Relaxed structures from a DFT study of these cases:
- MoOCl4 adsorbed on TiN(111), with a full layer of F in the places of the next N
- the reaction MoOCl4 → MoCl4* + O* (in which further bonds part too) on TiN(111), with a full layer of F in the places of the next N
- the reaction F* + MoOCl4 → Cl* + MoOFCl3 on TiN(111), with a full layer of F in the places of the next N

They can include metastable forms and reference structures, such as a clean host or a free molecule. Learned potentials proposed many of the starting structures, and made any amorphous part.

A slab (Cl4F12MoN36O13Ti48, net moment 1.9 μB), relaxed in r2SCAN+rVV10 with the first 48 atoms held:
114
Lattice="10.3475 0 0 -5.1737 8.9612 0 0 0 27.5" pbc="T T F"
O 1.725 0 6
O 6.898 0 6
O -0.862 1.494 6
O 4.312 1.494 6
O 1.725 2.987 6
O 6.898 2.987 6
O -0.862 4.481 6
O 4.312 4.481 6
O -3.449 5.974 6
O 1.725 5.974 6
O -0.862 7.468 6
O 4.312 7.468 6
Ti 3.449 0 6.95
Ti 8.623 0 6.95
Ti 0.862 1.494 6.95
Ti 6.036 1.494 6.95
Ti -1.725 2.987 6.95
Ti 3.449 2.987 6.95
Ti 0.862 4.481 6.95
Ti 6.036 4.481 6.95
Ti -1.725 5.974 6.95
Ti 3.449 5.974 6.95
Ti -4.312 7.468 6.95
Ti 0.862 7.468 6.95
N 0 0 8.17
N 5.174 0 8.17
N 2.587 1.494 8.17
N 7.761 1.494 8.17
N 0 2.987 8.17
N 5.174 2.987 8.17
N -2.587 4.481 8.17
N 2.587 4.481 8.17
N 0 5.974 8.17
N 5.174 5.974 8.17
N -2.587 7.468 8.17
N 2.587 7.468 8.17
Ti 1.725 0 9.389
Ti 6.898 0 9.389
Ti -0.862 1.494 9.389
Ti 4.312 1.494 9.389
Ti 1.725 2.987 9.389
Ti 6.898 2.987 9.389
Ti -0.862 4.481 9.389
Ti 4.312 4.481 9.389
Ti -3.449 5.974 9.389
Ti 1.725 5.974 9.389
Ti -0.862 7.468 9.389
Ti 4.312 7.468 9.389
N 8.61 0.006 10.617
N 0.882 1.466 10.605
N 6.051 1.511 10.616
N -1.72 2.994 10.617
N 3.461 2.973 10.618
N 0.863 4.486 10.617
N 6.041 4.478 10.62
N -1.717 5.988 10.611
N 3.416 5.972 10.6
N 0.855 7.474 10.626
N 6.038 7.461 10.616
N -1.719 8.954 10.633
Ti 5.199 0.043 11.833
Ti 0.044 2.942 11.803
Ti 2.592 4.454 11.843
Ti 5.105 5.969 11.807
Ti 5.156 8.948 11.838
Ti 2.604 1.49 11.885
Ti 7.779 1.513 11.875
Ti 5.18 2.997 11.871
Ti -2.554 4.53 11.877
Ti -0.029 5.982 11.894
Ti -2.572 7.436 11.899
Ti 2.584 7.475 11.871
N 1.742 2.969 13.049
N -0.83 4.488 13.001
N 6.859 5.976 13.007
N 4.261 7.477 13.031
N -0.862 1.514 13.068
N 4.319 1.464 13.125
N 6.913 2.981 13.108
N 4.334 4.463 13.068
N 1.686 6.023 13.129
N -0.841 7.487 13.085
N -3.427 8.935 13.108
N 1.712 8.952 13.098
Ti -1.65 3.115 14.132
Ti 0.838 4.433 14.1
Ti 6.1 4.541 14.141
Ti 3.47 5.95 14.134
Ti 5.951 7.392 14.081
Ti 8.624 0.02 14.186
Ti 0.853 1.497 14.151
Ti 6.031 1.455 14.244
Ti 3.456 2.98 14.171
Ti -1.648 8.856 14.27
Ti 0.727 7.611 14.353
F 0.045 5.79 15.35
F -2.902 7.342 15.328
F 2.555 1.481 15.373
F 8.022 1.713 15.357
F 0.044 3.008 15.401
F 5.209 3.036 15.374
F 2.579 4.477 15.359
F -2.544 4.555 15.427
F 5.165 5.948 15.399
F 2.697 7.345 15.361
F -5.16 8.944 15.363
F 6.369 0.198 15.653
O -0.755 8.007 15.932
Ti -1.568 6.4 16.521
Mo -0.347 8.032 17.956
Cl 4.425 1.347 18.077
Cl -0.28 5.493 18.236
Cl -2.82 7.473 18.179
Cl 1.885 8.112 18.483

A slab (Cl4F12MoN36O13Ti48, net moment 1.8 μB), relaxed in r2SCAN+rVV10 with the first 48 atoms held:
114
Lattice="10.3475 0 0 -5.1737 8.9612 0 0 0 27.5" pbc="T T F"
O 1.725 0 6
O 6.898 0 6
O -0.862 1.494 6
O 4.312 1.494 6
O 1.725 2.987 6
O 6.898 2.987 6
O -0.862 4.481 6
O 4.312 4.481 6
O -3.449 5.974 6
O 1.725 5.974 6
O -0.862 7.468 6
O 4.312 7.468 6
Ti 3.449 0 6.95
Ti 8.623 0 6.95
Ti 0.862 1.494 6.95
Ti 6.036 1.494 6.95
Ti -1.725 2.987 6.95
Ti 3.449 2.987 6.95
Ti 0.862 4.481 6.95
Ti 6.036 4.481 6.95
Ti -1.725 5.974 6.95
Ti 3.449 5.974 6.95
Ti -4.312 7.468 6.95
Ti 0.862 7.468 6.95
N 0 0 8.17
N 5.174 0 8.17
N 2.587 1.494 8.17
N 7.761 1.494 8.17
N 0 2.987 8.17
N 5.174 2.987 8.17
N -2.587 4.481 8.17
N 2.587 4.481 8.17
N 0 5.974 8.17
N 5.174 5.974 8.17
N -2.587 7.468 8.17
N 2.587 7.468 8.17
Ti 1.725 0 9.389
Ti 6.898 0 9.389
Ti -0.862 1.494 9.389
Ti 4.312 1.494 9.389
Ti 1.725 2.987 9.389
Ti 6.898 2.987 9.389
Ti -0.862 4.481 9.389
Ti 4.312 4.481 9.389
Ti -3.449 5.974 9.389
Ti 1.725 5.974 9.389
Ti -0.862 7.468 9.389
Ti 4.312 7.468 9.389
N 8.617 0.001 10.617
N 0.872 1.471 10.609
N 6.051 1.52 10.61
N -1.724 2.991 10.624
N 3.454 2.983 10.617
N 0.858 4.477 10.623
N 6.04 4.483 10.624
N -1.722 5.977 10.605
N 3.424 5.971 10.61
N 0.861 7.463 10.621
N 6.035 7.462 10.622
N -1.727 8.959 10.62
Ti 5.2 0.044 11.787
Ti 0.03 2.934 11.83
Ti 5.113 5.973 11.829
Ti 2.59 1.504 11.88
Ti 7.776 1.502 11.878
Ti 5.174 3.005 11.88
Ti -2.56 4.527 11.891
Ti 2.585 4.46 11.866
Ti -0.042 5.964 11.888
Ti -2.575 7.425 11.886
Ti 2.592 7.476 11.881
Ti 5.157 8.949 11.864
N -0.861 4.469 13.043
N 6.889 5.97 13.042
N -0.853 7.484 13.011
N 4.311 1.497 13.063
N 9.473 1.512 13.088
N 1.706 3.007 13.085
N 6.887 2.966 13.111
N 4.333 4.479 13.09
N 1.721 5.966 13.096
N 4.338 7.461 13.084
N -3.455 8.954 13.092
N 1.727 8.96 13.063
Ti 0.772 7.512 14.139
Ti -1.644 8.908 14.131
Ti 0.841 1.514 14.166
Ti 3.433 2.995 14.169
Ti -1.72 3.076 14.168
Ti 0.775 4.487 14.162
Ti 6.114 4.532 14.167
Ti 3.479 5.966 14.168
Ti -4.263 7.393 14.16
Ti 3.463 8.953 14.164
Ti 5.95 1.339 14.251
F 2.574 1.471 15.349
F 7.764 1.486 15.337
F 5.18 2.987 15.328
F -0.015 2.999 15.432
F 7.675 4.331 15.401
F 2.563 4.498 15.379
F 0.049 6.034 15.423
F 5.193 5.968 15.434
F -2.553 7.545 15.42
F 2.583 7.458 15.352
F -5.148 8.948 15.375
O -0.092 8.825 15.485
Ti -0.835 7.546 16.786
F 6.831 0.856 17.928
Cl 4.159 2.322 18.168
Cl 0.852 6.839 18.166
Cl -2.401 8.156 18.327
Mo 5.134 0.272 18.458
Cl -0.139 8.839 20.683

A slab (Cl4F12MoN36O13Ti48, net moment 1.8 μB), relaxed in r2SCAN+rVV10 with the first 48 atoms held:
114
Lattice="10.3475 0 0 -5.1737 8.9612 0 0 0 27.5" pbc="T T F"
O 1.725 0 6
O 6.898 0 6
O -0.862 1.494 6
O 4.312 1.494 6
O 1.725 2.987 6
O 6.898 2.987 6
O -0.862 4.481 6
O 4.312 4.481 6
O -3.449 5.974 6
O 1.725 5.974 6
O -0.862 7.468 6
O 4.312 7.468 6
Ti 3.449 0 6.95
Ti 8.623 0 6.95
Ti 0.862 1.494 6.95
Ti 6.036 1.494 6.95
Ti -1.725 2.987 6.95
Ti 3.449 2.987 6.95
Ti 0.862 4.481 6.95
Ti 6.036 4.481 6.95
Ti -1.725 5.974 6.95
Ti 3.449 5.974 6.95
Ti -4.312 7.468 6.95
Ti 0.862 7.468 6.95
N 0 0 8.17
N 5.174 0 8.17
N 2.587 1.494 8.17
N 7.761 1.494 8.17
N 0 2.987 8.17
N 5.174 2.987 8.17
N -2.587 4.481 8.17
N 2.587 4.481 8.17
N 0 5.974 8.17
N 5.174 5.974 8.17
N -2.587 7.468 8.17
N 2.587 7.468 8.17
Ti 1.725 0 9.389
Ti 6.898 0 9.389
Ti -0.862 1.494 9.389
Ti 4.312 1.494 9.389
Ti 1.725 2.987 9.389
Ti 6.898 2.987 9.389
Ti -0.862 4.481 9.389
Ti 4.312 4.481 9.389
Ti -3.449 5.974 9.389
Ti 1.725 5.974 9.389
Ti -0.862 7.468 9.389
Ti 4.312 7.468 9.389
N 8.616 0.001 10.616
N 0.873 1.471 10.608
N 6.051 1.52 10.61
N -1.724 2.992 10.624
N 3.454 2.984 10.617
N 0.859 4.477 10.623
N 6.04 4.483 10.624
N -1.722 5.977 10.605
N 3.424 5.971 10.61
N 0.861 7.463 10.621
N 6.035 7.461 10.622
N -1.727 8.958 10.62
Ti 5.2 0.044 11.786
Ti 0.03 2.935 11.83
Ti 5.113 5.972 11.83
Ti 2.591 1.504 11.878
Ti 7.776 1.503 11.878
Ti 5.173 3.006 11.881
Ti -2.559 4.527 11.891
Ti 2.586 4.46 11.867
Ti -0.042 5.964 11.888
Ti -2.575 7.424 11.885
Ti 2.592 7.475 11.881
Ti 5.157 8.95 11.862
N -0.86 4.47 13.045
N 6.889 5.97 13.042
N -0.853 7.483 13.011
N 4.312 1.498 13.062
N 9.473 1.512 13.084
N 1.706 3.008 13.089
N 6.888 2.966 13.111
N 4.333 4.478 13.092
N 1.722 5.967 13.096
N 4.338 7.46 13.083
N -3.457 8.953 13.089
N 1.726 8.96 13.065
Ti 0.77 7.51 14.141
Ti -1.647 8.91 14.124
Ti 0.838 1.513 14.164
Ti 3.436 2.995 14.172
Ti -1.718 3.076 14.167
Ti 0.775 4.492 14.165
Ti 6.114 4.531 14.168
Ti 3.479 5.965 14.168
Ti -4.264 7.394 14.159
Ti 3.466 8.954 14.161
Ti 5.95 1.343 14.252
F 2.569 1.462 15.338
F 7.772 1.484 15.334
F 5.182 2.983 15.337
F 2.586 7.462 15.348
F -0.013 2.998 15.431
F 7.678 4.332 15.399
F 2.564 4.499 15.379
F 0.066 6.04 15.439
F 5.194 5.97 15.434
F -2.548 7.545 15.417
F -5.149 8.948 15.375
O -0.101 8.835 15.475
Ti -0.856 7.579 16.794
F 6.593 1.143 17.846
Cl 3.818 2.359 18.117
Cl 0.903 7.047 18.157
Cl -2.459 8.068 18.339
Mo 4.973 0.403 18.418
Cl 4.929 0.032 20.65

A slab (F12N36O12Ti48), relaxed in r2SCAN+rVV10 with the first 48 atoms held:
108
Lattice="10.3475 0 0 -5.1737 8.9612 0 0 0 27.5" pbc="T T F"
O 1.725 0 6
O 6.898 0 6
O -0.862 1.494 6
O 4.312 1.494 6
O 1.725 2.987 6
O 6.898 2.987 6
O -0.862 4.481 6
O 4.312 4.481 6
O -3.449 5.974 6
O 1.725 5.974 6
O -0.862 7.468 6
O 4.312 7.468 6
Ti 3.449 0 6.95
Ti 8.623 0 6.95
Ti 0.862 1.494 6.95
Ti 6.036 1.494 6.95
Ti -1.725 2.987 6.95
Ti 3.449 2.987 6.95
Ti 0.862 4.481 6.95
Ti 6.036 4.481 6.95
Ti -1.725 5.974 6.95
Ti 3.449 5.974 6.95
Ti -4.312 7.468 6.95
Ti 0.862 7.468 6.95
N 0 0 8.17
N 5.174 0 8.17
N 2.587 1.494 8.17
N 7.761 1.494 8.17
N 0 2.987 8.17
N 5.174 2.987 8.17
N -2.587 4.481 8.17
N 2.587 4.481 8.17
N 0 5.974 8.17
N 5.174 5.974 8.17
N -2.587 7.468 8.17
N 2.587 7.468 8.17
Ti 1.725 0 9.389
Ti 6.898 0 9.389
Ti -0.862 1.494 9.389
Ti 4.312 1.494 9.389
Ti 1.725 2.987 9.389
Ti 6.898 2.987 9.389
Ti -0.862 4.481 9.389
Ti 4.312 4.481 9.389
Ti -3.449 5.974 9.389
Ti 1.725 5.974 9.389
Ti -0.862 7.468 9.389
Ti 4.312 7.468 9.389
N 3.45 0 10.621
N 0.878 1.467 10.61
N 6.049 1.517 10.612
N -1.721 2.991 10.622
N 3.452 2.985 10.62
N 0.858 4.479 10.623
N 6.042 4.492 10.618
N -1.724 5.973 10.606
N 3.423 5.976 10.61
N 0.85 7.468 10.618
N 6.035 7.467 10.622
N 3.449 8.957 10.62
Ti 5.197 0.053 11.824
Ti 0.029 2.937 11.821
Ti 5.114 5.981 11.826
Ti 2.602 1.494 11.881
Ti 7.779 1.489 11.873
Ti 5.179 3.022 11.853
Ti -2.569 4.514 11.893
Ti 2.585 4.466 11.873
Ti -0.04 5.975 11.893
Ti -2.567 7.433 11.883
Ti 2.553 7.481 11.854
Ti 5.167 8.951 11.882
N -0.854 4.464 13.047
N 6.895 5.975 13.018
N -0.864 7.47 13.017
N -0.859 1.491 13.069
N 4.316 1.495 13.085
N 1.723 2.98 13.071
N 6.904 3.013 13.108
N 4.327 4.49 13.08
N 1.699 5.983 13.108
N 4.308 7.463 13.085
N -3.439 8.945 13.117
N 1.706 8.953 13.084
Ti -1.668 3.012 14.133
Ti 0.811 4.447 14.133
Ti 0.846 1.508 14.169
Ti 6.02 1.486 14.158
Ti 3.457 2.99 14.156
Ti 6.062 4.589 14.165
Ti 3.463 5.979 14.159
Ti -4.227 7.38 14.193
Ti 0.748 7.495 14.167
Ti -1.689 8.845 14.192
Ti 3.442 8.955 14.156
F 2.601 1.48 15.372
F 7.771 1.521 15.386
F 5.2 3.019 15.381
F -2.538 4.501 15.425
F 2.558 4.487 15.387
F -0.044 5.938 15.429
F 2.545 7.461 15.377
F 5.178 8.94 15.377
F 5.224 0.081 15.475
F -0.004 2.999 15.45
F 5.08 5.973 15.474
Ti -1.999 6.446 15.738
F -2.382 7.101 17.316

A slab (F12N36O12Ti48, net moment 0.9 μB), relaxed in r2SCAN+rVV10 with the first 48 atoms held:
108
Lattice="10.3475 0 0 -5.1737 8.9612 0 0 0 27.5" pbc="T T F"
O 1.725 0 6
O 6.898 0 6
O -0.862 1.494 6
O 4.312 1.494 6
O 1.725 2.987 6
O 6.898 2.987 6
O -0.862 4.481 6
O 4.312 4.481 6
O -3.449 5.974 6
O 1.725 5.974 6
O -0.862 7.468 6
O 4.312 7.468 6
Ti 3.449 0 6.95
Ti 8.623 0 6.95
Ti 0.862 1.494 6.95
Ti 6.036 1.494 6.95
Ti -1.725 2.987 6.95
Ti 3.449 2.987 6.95
Ti 0.862 4.481 6.95
Ti 6.036 4.481 6.95
Ti -1.725 5.974 6.95
Ti 3.449 5.974 6.95
Ti -4.312 7.468 6.95
Ti 0.862 7.468 6.95
N 0 0 8.17
N 5.174 0 8.17
N 2.587 1.494 8.17
N 7.761 1.494 8.17
N 0 2.987 8.17
N 5.174 2.987 8.17
N -2.587 4.481 8.17
N 2.587 4.481 8.17
N 0 5.974 8.17
N 5.174 5.974 8.17
N -2.587 7.468 8.17
N 2.587 7.468 8.17
Ti 1.725 0 9.389
Ti 6.898 0 9.389
Ti -0.862 1.494 9.389
Ti 4.312 1.494 9.389
Ti 1.725 2.987 9.389
Ti 6.898 2.987 9.389
Ti -0.862 4.481 9.389
Ti 4.312 4.481 9.389
Ti -3.449 5.974 9.389
Ti 1.725 5.974 9.389
Ti -0.862 7.468 9.389
Ti 4.312 7.468 9.389
N 0.877 1.469 10.61
N 6.048 1.516 10.61
N -1.723 2.99 10.622
N 3.449 2.985 10.619
N 0.86 4.48 10.623
N 6.041 4.49 10.619
N -1.723 5.971 10.608
N 3.424 5.975 10.608
N -4.311 7.465 10.623
N 0.852 7.467 10.619
N -1.724 8.959 10.622
N 3.45 8.96 10.619
Ti 5.196 0.05 11.827
Ti 0.026 2.942 11.815
Ti 5.116 5.98 11.83
Ti 2.599 1.491 11.882
Ti 7.772 1.492 11.878
Ti 5.176 3.013 11.856
Ti -2.57 4.516 11.895
Ti 2.586 4.472 11.877
Ti -0.04 5.977 11.896
Ti -2.563 7.428 11.887
Ti 2.564 7.479 11.857
Ti 5.17 8.952 11.882
N -0.855 4.465 13.048
N 6.888 5.971 13.04
N -0.858 7.472 13.039
N 6.891 0.001 13.072
N -0.861 1.495 13.069
N 4.309 1.488 13.083
N 1.721 2.983 13.074
N 6.906 3.003 13.104
N 4.313 4.486 13.067
N 1.707 5.977 13.103
N 4.316 7.465 13.085
N -3.443 8.952 13.104
Ti -1.669 3.016 14.135
Ti 0.808 4.449 14.135
Ti 6.035 4.546 14.137
Ti 0.796 7.498 14.138
Ti 0.841 1.513 14.174
Ti 6.018 1.482 14.159
Ti 3.459 2.987 14.159
Ti 3.468 5.976 14.161
Ti -4.229 7.402 14.176
Ti -1.707 8.855 14.175
Ti 3.447 8.954 14.159
F 2.595 1.486 15.378
F 7.766 1.518 15.388
F 5.197 3.008 15.394
F -2.567 4.526 15.432
F 2.562 4.489 15.39
F -0.047 5.974 15.436
F 2.557 7.457 15.387
F 5.177 8.947 15.386
F 5.191 0.026 15.457
F -0.01 3.009 15.458
F 5.147 5.973 15.454
Ti -1.979 6.418 15.864
F -2.393 7.108 17.427

A slab (Cl4F12MoN36O13Ti48, net moment 1.8 μB), relaxed in r2SCAN+rVV10 with the first 48 atoms held:
114
Lattice="10.3475 0 0 -5.1737 8.9612 0 0 0 27.5" pbc="T T F"
O 1.725 0 6
O 6.898 0 6
O -0.862 1.494 6
O 4.312 1.494 6
O 1.725 2.987 6
O 6.898 2.987 6
O -0.862 4.481 6
O 4.312 4.481 6
O -3.449 5.974 6
O 1.725 5.974 6
O -0.862 7.468 6
O 4.312 7.468 6
Ti 3.449 0 6.95
Ti 8.623 0 6.95
Ti 0.862 1.494 6.95
Ti 6.036 1.494 6.95
Ti -1.725 2.987 6.95
Ti 3.449 2.987 6.95
Ti 0.862 4.481 6.95
Ti 6.036 4.481 6.95
Ti -1.725 5.974 6.95
Ti 3.449 5.974 6.95
Ti -4.312 7.468 6.95
Ti 0.862 7.468 6.95
N 0 0 8.17
N 5.174 0 8.17
N 2.587 1.494 8.17
N 7.761 1.494 8.17
N 0 2.987 8.17
N 5.174 2.987 8.17
N -2.587 4.481 8.17
N 2.587 4.481 8.17
N 0 5.974 8.17
N 5.174 5.974 8.17
N -2.587 7.468 8.17
N 2.587 7.468 8.17
Ti 1.725 0 9.389
Ti 6.898 0 9.389
Ti -0.862 1.494 9.389
Ti 4.312 1.494 9.389
Ti 1.725 2.987 9.389
Ti 6.898 2.987 9.389
Ti -0.862 4.481 9.389
Ti 4.312 4.481 9.389
Ti -3.449 5.974 9.389
Ti 1.725 5.974 9.389
Ti -0.862 7.468 9.389
Ti 4.312 7.468 9.389
N 8.619 0.001 10.616
N 0.872 1.471 10.608
N 6.051 1.52 10.609
N -1.725 2.991 10.624
N 3.452 2.984 10.616
N 0.857 4.478 10.623
N 6.04 4.483 10.624
N -1.723 5.977 10.607
N 3.425 5.972 10.609
N 0.861 7.463 10.62
N 6.036 7.462 10.623
N -1.727 8.958 10.62
Ti 5.2 0.045 11.793
Ti 0.028 2.935 11.828
Ti 5.115 5.972 11.828
Ti 2.59 1.501 11.877
Ti 7.776 1.5 11.877
Ti 5.172 3.004 11.877
Ti -2.562 4.525 11.894
Ti 2.585 4.462 11.868
Ti -0.043 5.965 11.888
Ti -2.575 7.426 11.889
Ti 2.592 7.475 11.877
Ti 5.159 8.95 11.869
N -0.862 4.469 13.046
N 6.89 5.969 13.048
N -0.853 7.484 13.016
N 6.901 0 13.06
N 4.31 1.496 13.06
N 9.472 1.511 13.087
N 1.704 3.008 13.084
N 6.888 2.969 13.11
N 4.333 4.479 13.087
N 1.721 5.963 13.095
N 4.34 7.46 13.086
N -3.457 8.953 13.096
Ti 0.781 7.512 14.133
Ti -1.644 8.913 14.13
Ti 5.954 1.35 14.241
Ti 0.838 1.516 14.163
Ti 3.435 2.995 14.159
Ti -1.718 3.072 14.167
Ti 0.772 4.487 14.161
Ti 6.106 4.529 14.167
Ti 3.478 5.966 14.166
Ti -4.26 7.394 14.164
Ti 3.46 8.951 14.162
F 2.574 1.492 15.353
F 7.759 1.475 15.356
F -0.013 2.998 15.435
F 5.157 2.976 15.357
F 7.658 4.304 15.399
F 2.564 4.493 15.378
F 0.051 6.045 15.434
F 5.191 5.968 15.436
F 2.588 7.456 15.352
O -0.068 8.846 15.429
F -5.149 8.95 15.379
F -2.547 7.561 15.456
Ti -0.826 7.505 16.759
F 0.821 7.386 17.669
Cl 3.405 0.264 18.075
Cl -1.744 5.794 18.066
Mo -0.57 7.637 19.358
Cl 1.03 8.927 20.342
Cl -1.973 7.415 21.133

A slab (Cl4F12MoN36O13Ti48, net moment 0.7 μB), relaxed in r2SCAN+rVV10 with the first 48 atoms held:
114
Lattice="10.3475 0 0 -5.1737 8.9612 0 0 0 27.5" pbc="T T F"
O 1.725 0 6
O 6.898 0 6
O -0.862 1.494 6
O 4.312 1.494 6
O 1.725 2.987 6
O 6.898 2.987 6
O -0.862 4.481 6
O 4.312 4.481 6
O -3.449 5.974 6
O 1.725 5.974 6
O -0.862 7.468 6
O 4.312 7.468 6
Ti 3.449 0 6.95
Ti 8.623 0 6.95
Ti 0.862 1.494 6.95
Ti 6.036 1.494 6.95
Ti -1.725 2.987 6.95
Ti 3.449 2.987 6.95
Ti 0.862 4.481 6.95
Ti 6.036 4.481 6.95
Ti -1.725 5.974 6.95
Ti 3.449 5.974 6.95
Ti -4.312 7.468 6.95
Ti 0.862 7.468 6.95
N 0 0 8.17
N 5.174 0 8.17
N 2.587 1.494 8.17
N 7.761 1.494 8.17
N 0 2.987 8.17
N 5.174 2.987 8.17
N -2.587 4.481 8.17
N 2.587 4.481 8.17
N 0 5.974 8.17
N 5.174 5.974 8.17
N -2.587 7.468 8.17
N 2.587 7.468 8.17
Ti 1.725 0 9.389
Ti 6.898 0 9.389
Ti -0.862 1.494 9.389
Ti 4.312 1.494 9.389
Ti 1.725 2.987 9.389
Ti 6.898 2.987 9.389
Ti -0.862 4.481 9.389
Ti 4.312 4.481 9.389
Ti -3.449 5.974 9.389
Ti 1.725 5.974 9.389
Ti -0.862 7.468 9.389
Ti 4.312 7.468 9.389
N 3.459 0.009 10.614
N 8.617 0.009 10.62
N 0.871 1.502 10.613
N 6.024 1.497 10.635
N 3.46 2.987 10.617
N 8.59 2.988 10.608
N 0.869 4.469 10.612
N 6.026 4.477 10.637
N -1.733 5.965 10.622
N 3.46 5.965 10.614
N 0.872 7.448 10.599
N -4.302 7.487 10.602
Ti -0.053 2.986 11.803
Ti 5.207 6.02 11.826
Ti -2.57 7.487 11.841
Ti 2.603 7.453 11.839
Ti 0.029 8.91 11.831
Ti 0 0.029 11.861
Ti 2.621 1.516 11.899
Ti 7.741 1.5 11.878
Ti 5.142 2.987 11.942
Ti 2.621 4.455 11.897
Ti 7.738 4.475 11.891
Ti 0 5.948 11.851
N 1.749 0.034 13.041
N 1.706 2.984 13.033
N 1.745 5.934 13.032
N -0.859 7.462 13.045
N 4.319 7.476 13.044
N 6.873 0.01 13.105
N -0.86 1.503 13.065
N 4.325 1.466 13.088
N -0.868 4.462 13.065
N 4.331 4.511 13.094
N 6.878 5.963 13.116
N 6.859 2.99 13.153
Ti 3.462 0.003 14.14
Ti 0.892 1.535 14.125
Ti 0.872 4.434 14.114
Ti 3.463 5.981 14.122
Ti 0.875 7.377 14.118
Ti -4.296 7.546 14.125
Ti 5.959 1.479 14.228
Ti 8.628 2.971 14.167
Ti -1.709 5.983 14.152
Ti 3.449 8.955 14.15
Ti 5.95 4.491 14.275
F 5.085 6.32 15.349
F 0.003 0.06 15.37
F 2.521 1.464 15.439
F 7.786 1.472 15.396
F 0.034 2.987 15.393
F -2.501 4.483 15.357
F 2.556 4.474 15.419
F 0.023 5.908 15.375
F -2.592 7.492 15.362
F 2.57 7.455 15.367
F -0.042 8.604 15.355
F 5.049 1.757 16.02
O 5.215 4.12 16.093
Ti 3.699 3.047 16.258
Cl 6.803 5.803 17.918
Mo 4.931 4.429 17.987
Cl 2.837 2.952 18.338
Cl 3.526 6.138 18.46
Cl 5.894 2.964 19.403

A slab (Cl4F12MoN36O13Ti48, net moment 1.9 μB), relaxed in r2SCAN+rVV10 with the first 48 atoms held:
114
Lattice="10.3475 0 0 -5.1737 8.9612 0 0 0 27.5" pbc="T T F"
O 1.725 0 6
O 6.898 0 6
O -0.862 1.494 6
O 4.312 1.494 6
O 1.725 2.987 6
O 6.898 2.987 6
O -0.862 4.481 6
O 4.312 4.481 6
O -3.449 5.974 6
O 1.725 5.974 6
O -0.862 7.468 6
O 4.312 7.468 6
Ti 3.449 0 6.95
Ti 8.623 0 6.95
Ti 0.862 1.494 6.95
Ti 6.036 1.494 6.95
Ti -1.725 2.987 6.95
Ti 3.449 2.987 6.95
Ti 0.862 4.481 6.95
Ti 6.036 4.481 6.95
Ti -1.725 5.974 6.95
Ti 3.449 5.974 6.95
Ti -4.312 7.468 6.95
Ti 0.862 7.468 6.95
N 0 0 8.17
N 5.174 0 8.17
N 2.587 1.494 8.17
N 7.761 1.494 8.17
N 0 2.987 8.17
N 5.174 2.987 8.17
N -2.587 4.481 8.17
N 2.587 4.481 8.17
N 0 5.974 8.17
N 5.174 5.974 8.17
N -2.587 7.468 8.17
N 2.587 7.468 8.17
Ti 1.725 0 9.389
Ti 6.898 0 9.389
Ti -0.862 1.494 9.389
Ti 4.312 1.494 9.389
Ti 1.725 2.987 9.389
Ti 6.898 2.987 9.389
Ti -0.862 4.481 9.389
Ti 4.312 4.481 9.389
Ti -3.449 5.974 9.389
Ti 1.725 5.974 9.389
Ti -0.862 7.468 9.389
Ti 4.312 7.468 9.389
N 3.456 0.019 10.624
N 8.63 0.005 10.627
N 0.869 1.501 10.632
N 6.027 1.491 10.618
N 3.443 2.98 10.617
N 8.594 2.989 10.602
N 0.863 4.468 10.612
N 6.019 4.482 10.618
N -1.733 5.977 10.622
N 3.46 5.956 10.612
N 0.881 7.449 10.596
N -4.301 7.491 10.608
Ti -0.059 2.987 11.813
Ti 0.009 5.958 11.847
Ti 5.199 6.028 11.821
Ti 2.622 7.441 11.839
Ti -2.578 7.505 11.845
Ti 0.041 8.905 11.821
Ti 0.021 0.018 11.899
Ti 2.592 1.521 11.935
Ti 7.732 1.495 11.867
Ti 5.139 2.976 11.905
Ti 2.586 4.445 11.896
Ti 7.722 4.49 11.869
N 6.851 2.985 13.041
N -0.877 4.478 13.046
N 1.742 5.939 13.029
N 1.737 0.049 13.14
N 6.893 0.011 13.078
N -0.84 1.512 13.114
N 4.34 1.45 13.055
N 1.688 2.987 13.076
N 4.322 4.503 13.052
N 6.871 5.963 13.094
N -0.84 7.477 13.065
N 4.329 7.458 13.072
Ti 8.536 3.011 14.124
Ti 0.857 4.465 14.131
Ti 3.456 5.94 14.127
Ti -1.72 5.991 14.132
Ti 0.937 7.413 14.125
Ti 3.502 0.017 14.152
Ti 5.963 1.588 14.222
Ti 5.927 4.364 14.222
Ti -4.29 7.482 14.162
Ti 3.447 8.941 14.152
Ti 0.883 1.598 14.256
F 7.783 1.496 15.341
F -0.263 3.202 15.343
F -2.616 4.542 15.308
F 5.172 5.998 15.346
F 0.21 8.816 15.312
F 2.567 4.5 15.38
F 0.012 5.978 15.362
F -2.568 7.443 15.383
F 2.621 7.433 15.385
F 5.142 8.943 15.388
O 5.286 2.987 15.641
F 3.537 1.111 15.73
F 1.605 2.176 16.056
Ti 3.412 2.923 16.473
Mo 5.634 2.672 17.717
Cl 4.123 4.722 17.824
Cl 6.691 0.657 18.049
Cl 7.501 3.976 18.119
Cl 3.517 1.727 18.5
